DFT (LDA) run on monoclinic LaBiO₄ (C2/c, #15) finished: computed electronic band gap = 1.13 eV
DFT-PBEsol run on rhombohedral Y₂Au₃Si (R-3m, #166) finished: computed electronic band gap = 0.00 eV
HSE06+D3(BJ) run on orthorhombic LuFBr₂ (Immm, #71) finished: computed electronic band gap = 4.93 eV
DFT-HSE06 run on La5Ag (P4/mmm), +2% biaxial strain in the (110) plane finished: computed electronic band gap = 0.00 eV
DSH+SOC run on rhombohedral Ba₂AuO₂Cl (R-3m, #166), biaxial ε∥ = +1%, (11-20) plane finished: computed electronic band gap = 5.00 eV
vdW-DF2 run on orthorhombic YRh₂AlGa (Fmm2, #42) finished: computed electronic band gap = 0.00 eV
optB88-vdW run on triclinic Mg₆SO₃Se₂ (P1, #1), +3% biaxial strain parallel to (100), zero out-of-plane strain finished: computed electronic band gap = 1.54 eV
DD-r2SCANH run on trigonal Al₂PAs (P3m1, #156), uniaxial strain ∥ [0001]: +3%, transverse dimensions constant finished: computed electronic band gap = 2.48 eV